Computed values

When a Ta dopant on a C site in 3C-silicon carbide is calculated with DD-RSH-CAM, the shortest Ta–C bond length, q = +3 is 2.10 Å, the off-center displacement of Ta (charge state +3) is 1.37 Å, the shortest Ta–Si bond length, q = +1 is 2.30 Å, the off-center displacement of Ta (charge state +1) is 0.99 Å, the shortest Ta–C bond length, q = 0 is 2.28 Å and the off-center displacement of Ta (charge state 0) is 1.06 Å.